Compound; Space group; System; Functional; Remark; Result; observed
Cr3Te2Se2; C2/m; spins ferromagnetic; GGA-PBEsol; -; mean atomic volume 21.1 A^3/atom; -
TiZr5N5; C2/m; -; r²SCAN; -; near-Fermi-level density of states (DOS, window half-width ≈ 0.4 eV) 0.412 states/eV per atom; -
ordered RuGe0.4Si0.6; P2/m; -; GGA-PBEsol; -; formation enthalpy -0.54 eV per atom; -
Cu5Ge; C2/m; -; GGA-PBEsol; -; formation enthalpy -0.02 eV per atom; -
molybdenum hemicarbide; Pnma; -; LDA; doubtful: it includes the strain energy of another functional's geometry; formation enthalpy -0.19 eV per atom; Mo2C (β, hexagonal, P63/mmc): formation enthalpy -46 kJ/mol (298 K)
Pd3C; R-3c; -; r²SCAN; -; formation enthalpy 0.13 eV per atom; -
Cd2LaNi; Cmcm; -0.75% uniaxial strain along [010]; GGA-PBEsol; -; mean atomic volume 20.8 A^3/atom; -
ordered PbZnS1.5Te0.5; Amm2; -; AM05; -; mean atomic volume 27.3 A^3/atom; -
ordered YAs0.5Sb0.5; P4/mmm; -; SevenNet-0 (machine-learned potential); -; frequency of the lowest Γ-point optical mode (negative values denote imaginary frequencies) 57.16 cm⁻¹; -
Ag2CuAsSe4; Ama2; -; r²SCAN; doubtful: it includes the strain energy of another functional's geometry; formation enthalpy -0.06 eV per atom; -
MgAg2MoSe4; I-4; -; r2SCAN+D3(BJ); not the ground state; net magnetization 0.25 μB per atom; -
Li2ZnSn; F-43m; -; sX-LDA; -; near-Fermi-level density of states (DOS, window half-width ≈ 0.2 eV) 0.079 states/eV per atom; -
argon; Fm-3m; under an applied pressure of 4.5 GPa; HSE06+D3; -; "length of lattice vector a 4.750 Å; crystal density 2.475 g/cm^3; mean nearest-neighbour distance 3.359 Å"; Ar (fcc, Fm-3m) at ambient pressure: density 1.77 g/cm³
C7H4Br2S; P2_1/m; -; r2SCAN+rVV10; doubtful; CBM effective mass 1.75 m_0; -
Pt7Pb; Fm-3m; on the lattice of Pt7Ge; GFN1-xTB (tight binding); -; "longitudinal wave velocity of the polycrystalline aggregate 3.687 km s⁻¹; shear sound speed (polycrystalline) 0.927 km s⁻¹; elastic Debye temperature θ_D 124.1 K"; -
Ba3Pb5O8; I4mm; -; rSCAN; -; "onset energy of strong light absorption (abs. coeff. 10/μm) 2.818 eV; reflectance at 589 nm 21.70 %; real refractive index (589 nm) 2.744; extinction coefficient k at 589 nm 0.006; real refractive index (193 nm) 1.599; extinction coefficient k at 193 nm 1.578"; -
Pb2ScBiO6; Fm-3m; lattice fixed to that of Pb2ScNbO6; TASK; -; CBM effective mass 0.44 m_0; -
Ag2SiS3; P2_1/c; -; SevenNet-0 (machine-learned potential); -; mean atomic volume 22.5 A^3/atom; -
Ta4AuC2Sb; P-6m2; -; r²SCAN; -; near-Fermi-level density of states (DOS, window half-width ≈ 0.2 eV) 0.286 states/eV per atom; -
AuTaNbSb3; I2_12_12_1; -; GGA-PBEsol; -; near-Fermi-level density of states (DOS, window half-width ≈ 0.4 eV) 0.513 states/eV per atom; -
Sr2Cu2TiSe5; C2/m; -; PET-OMat-S (machine-learned potential); -; frequency of the lowest Γ-point optical mode (negative values denote imaginary frequencies) -74.29 cm⁻¹; -
Ag3Cu3Al; R3m; -; SevenNet-l3i5 (machine-learned potential); -; incompressibility 102 GPa; -
LaCu3Al2; P6/mmm; -; vdW-DF-cx; -; formation enthalpy -0.28 eV per atom; -
Ag3AsS4; I-42m; -; r²SCAN; -; formation enthalpy -0.15 eV per atom; -